| Crystal | Space group | System | Functional | Remark | Result |
|---|---|---|---|---|---|
| Zr3V2Zn | P4/mmm | - | PET-OMAD-S (machine-learned potential) | not the ground state | lowest zone-center optical phonon frequency (negative if imaginary) 69.47 cm⁻¹ |
| tetragonal Ca2OTe | P4/nmm | - | GGA-PBEsol | - | volume 22.2 Å3/atom |
| orthorhombic Ti2Cr2CN | Imma | - | HSE | - | bulk elastic modulus 279 GPa |
| orthorhombic In4GaAs5 | Imm2 | - | PET-OMAD-S+D3(BJ) (machine-learned potential) | - | bulk elastic modulus 60 GPa |
| monoclinic BaCaMg2 | C2/m | - | GGA-PBEsol | - | density of states within about 0.4 eV of the Fermi energy 0.897 states/eV per atom |
| LaMgGa2Al | I-4m2 | - | GGA-PBEsol | - | in-plane ρ_0 × λ (⊥ c) 19.63 10⁻¹⁶ Ω m²; c-axis resistivity scaling figure of merit (ρ_0λ) 10.77 10⁻¹⁶ Ω m²; VRH Poisson's ratio 0.238; aggregate compressional wave velocity V_P 4.935 km s⁻¹; S-wave velocity of the polycrystalline material 2.893 km s⁻¹; Debye temperature (elastic) 346.6 K |
| In2GaAs2Sb | P3m1 | -0.8% uniaxial strain along [0001] | GGA-PBEsol | - | volume 28.3 Å3/atom |
| trigonal Tl3In5S4 | P3m1 | - | GGA-PBEsol | - | enthalpy of formation -0.31 eV atom⁻¹ |
| tetragonal Ba2Mg2As2O | I4/mmm | - | MACE-MPA-0 (machine-learned potential) | - | enthalpy of formation -1.42 eV atom⁻¹ |
| Ba4Zn2Sb3P | Cm | on the lattice of Ba4Zn2As3P | HSE | - | avg. NN distance r_NN 2.831 Å; mean bond length between the Sb site and its 2 nearest neighbours 2.702 Å |
| Hg4SSe2Te | R3m | - | r²SCAN | without LO-TO splitting | highest phonon wavenumber at q = 0 (without LO–TO splitting) 246 cm⁻¹ |
| cubic Ag3SbO4 | P-43n | +2% uniaxial strain along [110], other dimensions held | HSE | - | energy relative to the unstrained structure 1.049 meV atom⁻¹; σ_uniaxial (tensile > 0) 1.133 GPa |
| trigonal Sn3Ge2S10 | P-3m1 | -2.4% biaxial strain in the (0001) plane | r²SCAN | - | computed direct gap E_g,dir 1.265 eV |
| cubic CaIn2O4 | Fd-3m | - | r²SCAN | - | enthalpy of formation -2.25 eV atom⁻¹ |
| tetragonal GaAl2PAs2 | I-4m2 | -2% uniaxial strain along [001] | vdW-DF3-opt1 | - | energy relative to the unstrained structure 2.080 meV atom⁻¹; σ_uniaxial (tensile > 0) -1.472 GPa |
| tetragonal RuPdNi2Ge2 | P4mm | - | HSE03 | - | computed energy band gap 0.00 eV |